Task: estimate the DFT-HSE06 result for GaAlNi<sub>2</sub>Ca (F222, no. 22) (remark: doubtful: it includes the strain energy of another functional's geometry).
Answer: enthalpy of mixing ΔH<sub>mix</sub> from the I4/mmm end members CaNi<sub>2</sub>Ga<sub>2</sub> and CaNi<sub>2</sub>Al<sub>2</sub> 0.625 meV/atom